{"compound": "bixbyite In₂O₃", "system": "In-site Cd, In site with C2 symmetry, charge state -1, free-carrier scattering neglected, defect concentration 1 × 10²⁰ cm⁻³", "method": "r2SCAN + T-matrix and Boltzmann transport", "remark": "this method missed its lab check on dopants that give free carriers; the defect's scattering is probably a little low", "lattice thermal conductivity at 300 K with defect scattering from force-constant changes only [W m⁻¹ K⁻¹]": 12.9}
{"compound": "AlN", "system": "Al-site Zr, charge state -1, 2 unpaired electrons, free-carrier scattering neglected, defect concentration 1 × 10²⁰ cm⁻³, directionally averaged", "method": "PBEsol (partly with r2SCAN force constants) + T-matrix and Boltzmann transport", "remark": "the same calculation in r2SCAN missed its lab check on dopants that give free carriers; leaves out scattering by the defect's spin or reorientation; from a small supercell, whose images affect the defect strongly", "κ_lat at 300 K with the defects modeled as pure mass disorder [W m⁻¹ K⁻¹]": 148}
{"compound": "zinc blende Ge₀.₅Si₀.₅", "system": "Si-site Rh, ordered model, charge q = 0, spin moment 1 μB", "method": "r2SCAN + T-matrix and Boltzmann transport", "remark": "this method missed its lab check; leaves out scattering by the defect's spin or reorientation; rough, as it's largely extrapolated to long waves; rough, as its electronic state depends on the k-points; the real, disordered material conducts heat much less well", "phonon thermal conductivity at 300 K and a defect density of 1 × 10²¹ cm⁻³ [W m⁻¹ K⁻¹]": 8.13}
{"compound": "alpha-Al2O3", "space_group": "R-3c", "system": "Ta on Al's site, neutral, 2 unpaired electrons, 1e20 defects/cm³, averaged over directions", "method": "r2SCAN + T-matrix and Boltzmann transport", "remark": "this method missed its lab check; leaves out scattering by the defect's spin or reorientation; may not be converged in the phonon mesh", "lattice thermal conductivity κL at 300 K for a boundary mean free path of 20 nm [W m⁻¹ K⁻¹]": 10.4, "lattice thermal conductivity κL at 300 K for a boundary mean free path of 100 nm [W m⁻¹ K⁻¹]": 14.9, "lattice thermal conductivity κL at 300 K for a boundary mean free path of 1000 nm [W m⁻¹ K⁻¹]": 20.0}
{"compound": "rutile SnO₂", "system": "interstitial Cu atom, defect charge +2, spin moment 1 μB, scattering by free carriers excluded, direction-averaged", "method": "PBEsol (partly with r2SCAN force constants) + T-matrix and Boltzmann transport", "remark": "the same calculation in r2SCAN missed its lab check on dopants that give free carriers; the defect's scattering is probably a little low; leaves out scattering by the defect's spin or reorientation", "κL at 300 K with 1 × 10¹⁷ defects/cm³ [W m⁻¹ K⁻¹]": 38.3, "κ_lat(300 K) at a defect concentration of 1×10¹⁸ cm⁻³ [W m⁻¹ K⁻¹]": 38.1, "κ_lat(300 K) at a defect concentration of 1×10¹⁹ cm⁻³ [W m⁻¹ K⁻¹]": 35.6, "κL at 300 K with 1 × 10²⁰ defects/cm³ [W m⁻¹ K⁻¹]": 24.1, "phonon thermal conductivity at 300 K and a defect density of 1 × 10²¹ cm⁻³ [W m⁻¹ K⁻¹]": 9.63}
{"compound": "ZnInGaO₄", "space_group": "R3m", "system": "In-site Gd, ordered model, charge q = 0, n_def = 1×10²⁰ cm⁻³", "method": "PBEsol (partly with r2SCAN force constants) + T-matrix and Boltzmann transport", "remark": "the same calculation in r2SCAN missed its lab check; the real, disordered material conducts heat much less well", "κ_lat perpendicular to c at 300 K [W m⁻¹ K⁻¹]": 23.2, "lattice contribution to the thermal conductivity in the c direction at 300 K [W m⁻¹ K⁻¹]": 15.8}
{"compound": "MgO", "space_group": "Fm-3m", "system": "Ti on Mg's site, charge +1, 1 unpaired electron, no free-carrier scattering, 1e20 defects/cm³", "method": "PBEsol (partly with r2SCAN force constants) + T-matrix and Boltzmann transport", "remark": "the same calculation in r2SCAN missed its lab check on dopants that give free carriers; the defect's scattering is probably a little low; leaves out scattering by the defect's spin or reorientation; sensitive to a small gap between the defect's levels", "lattice thermal conductivity at 300 K with defect scattering from force-constant changes only [W m⁻¹ K⁻¹]": 50.1}
{"compound": "diamond cubic Si", "space_group": "Fd-3m", "system": "interstitial B, charge -1, no free-carrier scattering, 1e20 defects/cm³", "method": "PBEsol (partly with r2SCAN force constants) + T-matrix and Boltzmann transport", "remark": "the same calculation in r2SCAN missed its lab check on dopants that give free carriers; rough, as its electronic state depends on the k-points; sensitive to a small gap between the defect's levels", "lattice thermal conductivity at 300 K with defect scattering from force-constant changes only (defect mass neglected) [W m⁻¹ K⁻¹]": 57.7}
{"compound": "monoclinic HfO₂", "system": "O-site P, threefold-coordinated O site, charge state +1, P relaxed off-site into an interstitial–vacancy-like configuration, free-carrier scattering neglected, defect concentration 1×10²⁰ cm⁻³, directionally averaged", "method": "r2SCAN + T-matrix and Boltzmann transport", "remark": "this method missed its lab check on dopants that give free carriers; the defect's scattering is probably a little low; the host's anharmonic force constants fit less well than usual", "lattice thermal conductivity κL at 300 K for a boundary mean free path of 20 nm [W m⁻¹ K⁻¹]": 4.48, "lattice thermal conductivity κL at 300 K for a boundary mean free path of 100 nm [W m⁻¹ K⁻¹]": 6.54, "lattice thermal conductivity κL at 300 K for a boundary mean free path of 1000 nm [W m⁻¹ K⁻¹]": 8.93}
{"compound": "GaN", "system": "Ga-site Cr, defect conc. 1E20/cm³, zero charge, 3 unpaired e⁻, directional avg.", "method": "HSE06 (partly with r2SCAN force constants) + T-matrix and Boltzmann transport", "remark": "the same calculation in r2SCAN missed its lab check; leaves out scattering by the defect's spin or reorientation; from a small supercell, whose images affect the defect strongly; the force constants are rough", "κ_lat at 300 K with the defects modeled as pure mass disorder [W m⁻¹ K⁻¹]": 214, "lattice thermal conductivity at 300 K with defect scattering from force-constant changes only [W m⁻¹ K⁻¹]": 133}
{"compound": "α-Ga₂O₃", "system": "Ga-site Ni, charge state -1, 2 unpaired electrons, free-carrier scattering neglected, defect concentration 1 × 10²⁰ cm⁻³, directionally averaged", "method": "HSE06 (partly with r2SCAN force constants) + T-matrix and Boltzmann transport", "remark": "the same calculation in r2SCAN missed its lab check on dopants that give free carriers; the defect's scattering is probably a little low; leaves out scattering by the defect's spin or reorientation", "lattice thermal conductivity at 300 K with defect scattering from force-constant changes only [W m⁻¹ K⁻¹]": 14.5}
{"compound": "GaAs", "system": "Ga-site Hf, neutral charge state, 1 unpaired electron, defect concentration 1 × 10²⁰ cm⁻³", "method": "r2SCAN + T-matrix and Boltzmann transport", "remark": "this method missed its lab check; leaves out scattering by the defect's spin or reorientation; the force constants are rough; sensitive to a small gap between the defect's levels", "lattice thermal conductivity κL at 300 K for a boundary mean free path of 20 nm [W m⁻¹ K⁻¹]": 5.41, "lattice thermal conductivity κL at 300 K for a boundary mean free path of 100 nm [W m⁻¹ K⁻¹]": 9.89, "lattice thermal conductivity κL at 300 K for a boundary mean free path of 1000 nm [W m⁻¹ K⁻¹]": 15.4}
{"compound": "rutile GeO₂", "space_group": "P4₂/mnm", "system": "Ge-site W, direction-averaged, q = +2, n_def = 1e20 cm⁻³, carrier-phonon scattering not included", "method": "r2SCAN + T-matrix and Boltzmann transport", "remark": "this method missed its lab check on dopants that give free carriers; the defect's scattering is probably a little low", "lattice thermal conductivity κL at 300 K for a boundary mean free path of 20 nm [W m⁻¹ K⁻¹]": 12.5, "lattice thermal conductivity κL at 300 K for a boundary mean free path of 100 nm [W m⁻¹ K⁻¹]": 20.2, "lattice thermal conductivity κL at 300 K for a boundary mean free path of 1000 nm [W m⁻¹ K⁻¹]": 28.6}
{"compound": "monoclinic ZrO₂", "system": "O-site C, threefold-coordinated O site, -2 charge state, free-carrier scattering neglected, defect concentration 1×10²⁰ cm⁻³, directionally averaged", "method": "HSE06 (partly with r2SCAN force constants) + T-matrix and Boltzmann transport", "remark": "the same calculation in r2SCAN missed its lab check on dopants that give free carriers; the defect's scattering is probably a little low; the host's anharmonic force constants fit less well than usual", "lattice thermal conductivity at 300 K with defect scattering from force-constant changes only [W m⁻¹ K⁻¹]": 9.08}
{"compound": "4H-SiC", "system": "Si-site Pd, 4H polytype, Si(h) site, q = +2, no phonon-carrier scattering, defect concentration 1×10²⁰ cm⁻³, directionally averaged", "method": "PBEsol (partly with r2SCAN force constants) + T-matrix and Boltzmann transport", "remark": "the same calculation in r2SCAN missed its lab check on dopants that give free carriers; from a small supercell, whose images affect the defect strongly", "κ_lat at 300 K with the defects modeled as pure mass disorder [W m⁻¹ K⁻¹]": 170}
{"compound": "ZnSe", "system": "Zn-site C, neutral charge state, defect density 1×10²⁰ cm⁻³", "method": "PBEsol (partly with r2SCAN force constants) + T-matrix and Boltzmann transport", "remark": "the same calculation in r2SCAN missed its lab check; from a small supercell, whose images affect the defect strongly", "κ_lat at 300 K with the defects modeled as pure mass disorder [W m⁻¹ K⁻¹]": 16.7, "lattice thermal conductivity at 300 K with defect scattering from force-constant changes only [W m⁻¹ K⁻¹]": 11.0}